First-principles data

Zr2Te (space group P63/mmc) by r²SCAN → magnetization M 0.00 μB per atom
Nb2SiS (space group Pmm2) by r²SCAN → magnetization M 0.00 μB per atom
CaY6Te8 (space group Fm-3m, No. 225) by r2SCAN+rVV10 → magnetization M 0.00 μB per atom
YB2C4 (space group Ibam, No. 72) by PBEsol → magnetization M 0.00 μB per atom